First-principles data

compound  space group  case  method  ionization potential [eV]
ordered AlP0.5Sb0.5  R3m  (11-20) slab, 16.6 Å film  DFT-PBE  4.73
AlO4Ta  Pbcn  (010) slab, 16.9 Å film  HSE06@PBE  8.35